BSi2As (space group I-42d), +1% biaxial strain in the (100) plane, other dimensions held / HSE06 (remark: without LO-TO splitting) / ω$_{max}$(Γ): 752 cm^-1